{"formula": "Ti2TcOs", "sg": "Fm-3m", "xc": "r2SCAN", "G-modulus [GPa]": 105, "elastic modulus [GPa]": 274}
{"formula": "Ti2NbC2", "sg": "C2/c, no. 15", "xc": "r2SCAN", "G-modulus [GPa]": 128, "elastic modulus [GPa]": 315}
{"formula": "Fe2BeSi", "sg": "I4/mmm, no. 139", "xc": "r2SCAN", "G-modulus [GPa]": 112, "elastic modulus [GPa]": 267}
{"formula": "Ag3Ga", "sg": "P-6m2", "xc": "r2SCAN+rVV10", "G-modulus [GPa]": 35, "elastic modulus [GPa]": 95}
{"formula": "Sn2Se5", "sg": "P1", "xc": "r2SCAN+rVV10", "G-modulus [GPa]": 15, "elastic modulus [GPa]": 39}
{"formula": "NaCl-type calcium monotelluride", "xc": "r2SCAN+rVV10", "G-modulus [GPa]": 27, "elastic modulus [GPa]": 68}
{"formula": "Co4Ir3", "sg": "R-3m", "xc": "r2SCAN", "G-modulus [GPa]": 145, "elastic modulus [GPa]": 366}
{"formula": "Hg4BeSe5", "sg": "I-4, no. 82", "xc": "r2SCAN+rVV10", "G-modulus [GPa]": 18, "elastic modulus [GPa]": 48}
{"formula": "BiTaO4", "sg": "P-1", "xc": "r2SCAN+rVV10", "G-modulus [GPa]": 62, "elastic modulus [GPa]": 158}
{"formula": "TbHfON", "sg": "R3m", "xc": "r2SCAN", "G-modulus [GPa]": 104, "elastic modulus [GPa]": 264}
{"formula": "Zr2MnFe3", "sg": "R-3m, no. 166", "xc": "r2SCAN", "G-modulus [GPa]": 82, "elastic modulus [GPa]": 205}
{"formula": "LaCu2Si2", "sg": "I4/mmm, no. 139", "xc": "r2SCAN", "G-modulus [GPa]": 72.6, "elastic modulus [GPa]": 179}
{"formula": "Sm2FeIr3", "sg": "R-3m, no. 166", "xc": "r2SCAN", "G-modulus [GPa]": 68, "elastic modulus [GPa]": 180}
{"formula": "Er4Pd3Cu", "sg": "Im-3m, no. 229", "xc": "r2SCAN", "G-modulus [GPa]": 37, "elastic modulus [GPa]": 98}
{"formula": "rock-salt InAs", "sg": "Fm-3m", "xc": "r2SCAN", "G-modulus [GPa]": 33, "elastic modulus [GPa]": 85, "experiment": "InAs (F-43m): shear modulus 28 GPa, Young's modulus 74 GPa"}
{"formula": "Sc4CuAg2", "sg": "I4/mmm, no. 139", "xc": "r2SCAN", "G-modulus [GPa]": 36, "elastic modulus [GPa]": 94}